## (100) BaSr₃Sb₂O surface in I4mm, 7.4 Å film
TASK results
work function: 2.66 eV

## Sn₂PbTeO₄Br₂ in Amm2
B3PW91 results
theoretical band gap: 2.52 eV

## NbCo4Ag in F-43m, neutral Nb-on-Ag antisite, 24-atom cell
PBEsol+DMFT results
largest lasting moment of a d shell in the paramagnet: 0.416 μB
largest instantaneous moment of a d shell: 1.767 μB

## Ca3PBr2Cl in P4/mmm
LAK results
hole mass (harmonic mean over directions): 0.508 m_e
energy of mixing from Ca3PBr3 and Ca3PCl3 in the Pm-3m structure: 5.510 meV/atom